Sn(NMe2)4 adsorbed on Si(100)-(2×1), with one F on each dimer atom (coverage 0.85 per nm², reacted: split into SnC6H18N3F (with F from the surface, unbound) and C2H6N (on Si), 1 Sn-N bond opened) was studied in rev-vdW-DF2//r²SCAN+rVV10 (remark: not checked against measurements; other products may be lower), where its reactive adsorption energy relative to the gas-phase molecule (negative = exothermic) equals -1.28 eV.

The etch step (*Ge)GeBr3 + HBr(g) → *GeH + GeBr4(g) (HBr breaking the last Ge-Ge back bond; once the site has reacted with 2 Br2) on (100) germanium with a 2×1 dimer reconstruction and every dimer atom singly Br-terminated (cell area 1.28 nm²) was studied in r²SCAN+rVV10 (remark: includes the strain of a crowded layer; its k-points omit Γ, so the gap may be too wide), where its HOMO level of the slab before the etch step (E_vac = 0) equals -6.27 eV and its pre-reaction lowest unoccupied energy level of the slab with respect to vacuum equals -5.18 eV.

Within DD-PBE0 on HSE06 geometries, Li_Al-V_N in wurtzite aluminum nitride (q = 0, S = 1/2, approximate Cs symmetry) is found to have a net spin magnetization summed over all Al sites of 0.66 electrons, a net spin magnetization summed over all Li sites of 0.08 electrons and a net spin magnetization summed over all N sites of 0.27 electrons.

the reaction TaCp(CO)2* → TaCp(CO)* + CO* on N-terminated ε-TaN(10-11) was studied in r²SCAN+rVV10//rev-vdW-DF2 (remark: the same calculation in rev-vdW-DF2 missed its lab check; a pose with a barely broken bond is lower), where its forward barrier Ea,fwd, referenced to the adsorbed reactant equals 0.07 eV.

a single adatom of W on Cu(111) with one quarter of its top-layer sites taken by Ga was studied in transition-state theory on RPBE with r²SCAN+rVV10's prefactor (remark: not checked against measurements; functionals disagree on its spin; the added element's arrangement is assumed; the prefactor is assumed, and may be tenfold off), where its adatom-surface atom exchange rate per path at 25 °C equals 54000 s⁻¹, its adatom-surface atom exchange rate per path at 100 °C equals 1.6e+06 s⁻¹, its adatom-surface atom exchange rate per path at 250 °C equals 7.7e+07 s⁻¹ and its adatom-surface atom exchange rate per path at 400 °C equals 6.6e+08 s⁻¹.

The point defect O_i in cubic boron arsenide [F-43m] (charge state q = 0) was studied in HSE06 (partly with r²SCAN force constants) + T-matrix (remark: not checked against measurements; from a small supercell, whose images affect the defect strongly; rough, as an atom is too loosely held to be harmonic), where its lowest resonance frequency in phonon scattering from the phase shifts, including broad resonances equals 1.5 THz.

An ordered monolayer of the carboxylic acid C9H18O2 (R-COOH → RCOO* + ½ H2, R = octyl) on adsorbate-free Ru(10-10) surface (grafting density 3.49 molecules/nm², 2 per simulation cell) was studied in rev-vdW-DF2 (remark: this kind of calculation missed its lab check), where its monolayer height, measured from the uncoated surface's highest atom to the molecules' highest atom with H omitted equals 8.9 Å.

Within rev-vdW-DF2//r²SCAN+rVV10, the ligand transfer F* + Sn(CH3)4 → CH3* + SnF(CH3)3, which hands CH3 to a top Si atom (originally bonded to 3 O and 1 F) on α-cristobalite SiO2(101), θ(F) = 4.9 nm⁻² (1.63 nm² supercell) (remark: not checked against measurements) is found to have an adsorption energy before reaction (negative if bound) of -0.33 eV, an energy change of reaction, separated reactants to products after desorption of 0.17 eV, an E(adsorbed products) − E(separated reactants) of -0.27 eV and an energy of the desorbed gaseous product relative to its adsorbed state of 0.44 eV.